DFT results

DFT (LDA) gives CaS2 (I4/mcm, #140) a single-crystal elastic constant C13 of 31.62 GPa, a single-crystal elastic constant C33 of 114.8 GPa, a single-crystal elastic constant C44 of 39.84 GPa, a Voigt-Reuss-Hill Poisson ratio ν_VRH of 0.242, a longitudinal sound velocity v_l (polycrystalline) of 6.516 km/s and a S-wave velocity of the polycrystalline material of 3.800 km/s.

MACE-MPA-0 (machine-learned potential) predicts that BaSrTiSe4 (P21/m, #11) has an atomic volume of 31.7 Å^3/atom.

hybrid DFT (HSE06) gives Pb2Cl5F (I4mm) a crystallographic density D_x of 3.594 g/cm3, a mean NN distance of 2.402 Å, an a of 7.468 Å, a c-axis length of 10.12 Å, a mean nearest-neighbour distance of F of 2.206 Å and a mean nearest-neighbour distance of Cl of 2.510 Å.

MACE-MPA-0 (machine-learned potential) gives Mo6RuCu (Pm-3, #200) a ΔE_f of 0.09 eV per atom.

r²SCAN+D3(BJ) predicts that W2S3Te (Pm, #6) has an atomic volume of 20.0 Å^3/atom.

DFT (PBEsol) gives ScYN2 (P4mm, #99) a ΔE_f of -1.89 eV per atom.

hybrid DFT (HSE06) predicts that In4Ga2P3As3 (P3m1, #156) has a calculated smallest valence-to-conduction band gap at the same k-point of 0.773 eV.

DFT (r2SCAN) predicts that Hf2ZrSe5S (Cm, #8) has an atomic volume of 25.3 Å^3/atom.

DFT (PBEsol) predicts that NbAl (Cmmm) has a density of states within about 0.2 eV of the Fermi energy of 0.473 states/eV per atom, an average Fermi velocity of 5.250 10⁵ m/s, an isotropically averaged Drude plasma energy of 5.462 eV and an orientation-averaged ρλ product of 11.39 10⁻¹⁶ Ω m².

DFT (r2SCAN) predicts that PdSb2 (Pnnm, #58) (uniaxial strain ∥ [010]: +2.4%) (remark: without LO-TO splitting) has a highest-frequency Γ mode without LO–TO splitting of 190 cm^-1.

DFT (r2SCAN) predicts that Al2BAs3 (I-4m2, #119) (P = 8 GPa) has an atomic volume of 18.2 Å^3/atom.

DFT (r2SCAN) predicts that Cd4Pt2InAl (P-6m2, #187) has a ΔE_f of -0.41 eV per atom.